DFT results

compound  space group  case  functional  remark  result
Hf4Zr3C3N4  I4mm  -  PET-MAD-S 1.6 (machine-learned potential)  -  mean atomic volume 12 Å³/atom
GaAl3As4  P2/m  -1% biaxial strain in the (100) plane  GFN1-xTB (tight binding)  doubtful: it relaxed to a cell whose proportions differ from the given one's by over 8%  ΔE vs. the undeformed cell 1.755 meV per atom; average in-plane stress (tensile positive) -1.518 GPa